[HSE06 hybrid DFT] Np2Rh2Sn (space group P4/mbm): theoretical bandgap = 0.00 eV
[AM05] tetragonal zircon bismuth orthovanadate, biaxial ε∥ = -2.4%, (001) plane: theoretical bandgap = 2.34 eV